First-principles data

compound; symmetry; system; theory; remark; result
Al4NP2Sb; P-4m2; biaxially strained by -0.8% in the (110) plane; r²SCAN; -; "E_strain 1.217 meV atom⁻¹; average in-plane stress (tensile positive) -1.284 GPa"
Al2NP; Pmc2_1; biaxially strained by -1% in the (010) plane; PET-OMat-S (machine-learned potential); -; "E_strain 2.019 meV atom⁻¹; average in-plane stress (tensile positive) -2.144 GPa"
wolframite-type GaTaO4; -; biaxially strained by -1.2% in the (001) plane; PBEsol; -; "E_strain 3.570 meV atom⁻¹; average in-plane stress (tensile positive) -4.568 GPa"
MgZnS2; P3m1; ε_[1-100] = +3%, uniaxial; MS1; -; "E_strain 5.258 meV atom⁻¹; uniaxial stress σ (positive in tension) 2.506 GPa"
orthorhombic NiGe; Pnma; ε_[001] = +2%, uniaxial; PET-OMAD-S (machine-learned potential); -; "E_strain 1.581 meV atom⁻¹; uniaxial stress σ (positive in tension) 1.882 GPa"
TiMnRhGe; F-43m; +1.6% biaxial strain in the (001) plane; LAK; -; "E_strain 7.902 meV atom⁻¹; average in-plane stress (tensile positive) 5.922 GPa"
TiSe3; P2_1/m; +2.4% shear deformation between [010] and [100]; r2SCAN+D3(BJ); -; "E_strain 1.045 meV atom⁻¹; τ 0.636 GPa"
CdSiP2 chalcopyrite; -; biaxially strained by +2% in the (100) plane; PBEsol; -; "E_strain 5.897 meV atom⁻¹; average in-plane stress (tensile positive) 2.221 GPa"
CsPbBr3; R-3c; biaxially strained by -3% in the (0001) plane; LDA; -; "E_strain 6.469 meV atom⁻¹; average in-plane stress (tensile positive) -0.868 GPa"
PdPtSn2S8; P-1; (100)-plane biaxial strain: +3.6%, cell clamped out of plane; PET-MAD-S 1.6+D3(BJ) (machine-learned potential); -; "E_strain 30.94 meV atom⁻¹; average in-plane stress (tensile positive) 6.225 GPa"
Ga3Al2Bi3Sb2; C2; (001)-plane biaxial strain: +2.4%, cell clamped out of plane; r²SCAN; -; "E_strain 11.65 meV atom⁻¹; average in-plane stress (tensile positive) 2.406 GPa"
SnSiGe2; P-4m2; -2.25% biaxial strain in the (001) plane, other dimensions held; PBEsol; -; "E_strain 12.50 meV atom⁻¹; average in-plane stress (tensile positive) -3.729 GPa"
NbAs2; C2/m; +3% biaxial strain in the (100) plane; PET-OMat-S (machine-learned potential); -; "E_strain 20.27 meV atom⁻¹; average in-plane stress (tensile positive) 5.497 GPa"
SiP; P-3m1; biaxially strained by -1% in the (0001) plane; rev-vdW-DF2; -; "E_strain 2.464 meV atom⁻¹; average in-plane stress (tensile positive) -1.932 GPa"
Mn6N; P-31m; biaxially strained by +0.8% in the (0001) plane; SevenNet-l3i5 (machine-learned potential); -; "E_strain 0.908 meV atom⁻¹; average in-plane stress (tensile positive) 1.800 GPa"
γ''-NbNi3; -; ε_[110] = -0.5%, uniaxial; PET-OMat-S (machine-learned potential); -; "E_strain 0.240 meV atom⁻¹; uniaxial stress σ (positive in tension) -1.251 GPa"
ZrGeO4; Cmmm; -2.25% uniaxial strain along [100], other dimensions held; rigid-ion Morse (force field); -; "E_strain 9.560 meV atom⁻¹; uniaxial stress σ (positive in tension) -12.72 GPa"
2H-MoTe2; -; biaxially strained by +1% in the (0001) plane; r2SCAN+rVV10; -; "E_strain 2.242 meV atom⁻¹; average in-plane stress (tensile positive) 1.502 GPa"
CsRbTeF6; P3; biaxially strained by -1% in the (0001) plane; vdW-DF3-opt1; doubtful: it relaxed to a cell whose proportions differ from the given one's by over 8%; "E_strain 0.222 meV atom⁻¹; average in-plane stress (tensile positive) -0.271 GPa"
Ga2TeSe; R3m; biaxially strained by -1.5% in the (0001) plane; r2SCAN+D3(BJ); -; "E_strain 4.443 meV atom⁻¹; average in-plane stress (tensile positive) -1.689 GPa"
VPbO2; R-3m; ε_[1-100] = +2%, uniaxial; r²SCAN; doubtful; E_strain -15.45 meV atom⁻¹
MgZnO2; R3m; biaxially strained by -1% in the (0001) plane; rigid-ion Morse (force field); -; "E_strain 1.741 meV atom⁻¹; average in-plane stress (tensile positive) -2.389 GPa"
CdSnPAs; I2_12_12_1; biaxially strained by -2% in the (100) plane; PBEsol; -; "E_strain 5.135 meV atom⁻¹; average in-plane stress (tensile positive) -1.583 GPa"
K3HCl2; P-3m1; ε_[11-20] = +1.5%, uniaxial; PET-OMat-S (machine-learned potential); -; "E_strain 0.387 meV atom⁻¹; uniaxial stress σ (positive in tension) 0.277 GPa"
Ag2GeS3; Cc; (010)-plane biaxial strain: +1%, cell clamped out of plane; r²SCAN; -; "E_strain 1.559 meV atom⁻¹; average in-plane stress (tensile positive) 1.110 GPa"
SrMgZn2F8; Cmmm; biaxially strained by +2.4% in the (001) plane; r²SCAN; -; "E_strain 6.598 meV atom⁻¹; average in-plane stress (tensile positive) 3.272 GPa"
Zn4InGaO7; P6_3/mmc; ε_[1-100] = +3%, uniaxial; PBEsol; -; "E_strain 4.636 meV atom⁻¹; uniaxial stress σ (positive in tension) 4.301 GPa"
GeSiO4; Cmmm; +4.5% shear strain between [001] and [100]; LDA; -; "E_strain 11.92 meV atom⁻¹; τ 10.10 GPa"
Ag2TeI4; I4/m; biaxially strained by -1.6% in the (100) plane; GFN1-xTB (tight binding); -; "E_strain 1.788 meV atom⁻¹; average in-plane stress (tensile positive) -0.507 GPa"
MgCN2; R-3m; -3% uniaxial strain along [11-20], other dimensions held; LDA; -; "E_strain 5.151 meV atom⁻¹; uniaxial stress σ (positive in tension) -5.355 GPa"
BeZnTe2; R3m; biaxially strained by +4.5% in the (0001) plane; PET-OMAD-S (machine-learned potential); -; "E_strain 32.73 meV atom⁻¹; average in-plane stress (tensile positive) 4.319 GPa"
SnGeO4; I-4m2; biaxially strained by -0.8% in the (001) plane; SG4; -; "E_strain 1.318 meV atom⁻¹; average in-plane stress (tensile positive) -1.937 GPa"